With DFT-r2SCAN, we obtain for Sc8OS3 (R-3m) a formation energy per atom of -1.50 eV atom⁻¹.
With DFT-r2SCAN, we obtain for Hf2Ni5Cu2 (C2/m) a formation energy per atom of -0.36 eV atom⁻¹.
With DFT-r2SCAN, we obtain for Sr3In7Ga4 (C2/m) a formation energy per atom of -0.41 eV atom⁻¹.
With DFT-r2SCAN, we obtain for Sc4Rh5In (P4/mmm) a formation energy per atom of -0.98 eV atom⁻¹.